[r2SCAN+rVV10] Fm-3m PaAs(100)/I4/mmm BaO2(001) interface: shortest distance across = 1.85 Å, interface dipole = -1.05 eV